First-principles data

a-SiO2 (4.1 OH/nm²), reaction Ru(acac)2(CO)2 → Ru(acac)2(CO)* + CO (Ru(acac)2(CO)2 = bis(acetylacetonato)dicarbonylruthenium) at a full inhibitor layer of acetic acid (bound by AcOH + OH* → C2H3O2* + H2O; 3.4 per nm²), in-plane cell area 1.45 nm²; r2SCAN+rVV10 (remark: an unconfirmed saddle; one patch of a glass that a learned potential made; the slab has a lower form); Ru–O distance between the reacting atoms in the transition state 3.03 Å; Ru–C distance between the reacting atoms in the transition state 2.98 Å
pristine Ru(0001), reaction RuO4 → RuO3* + O* at a full inhibitor layer of CF3COOH (bound by CF3COOH → C2O2F3* + ½ H2; 6.3 per nm²), in-plane cell area 1.57 nm²; r2SCAN+rVV10 (remark: the inhibitors move aside, over an unknown barrier); smaller reactive Ru-O separation at the transition state 2.10 Å; longer reacting Ru–O bond distance at the saddle point 3.03 Å